{"formula": "orthorhombic lead tin mercury selenide (PbSnHgSe3)", "sg": "No. 44", "xc": "r2SCAN-L", "remark": "doubtful: it includes the strain energy of another functional's geometry", "heat of formation [eV atom⁻¹]": -0.37}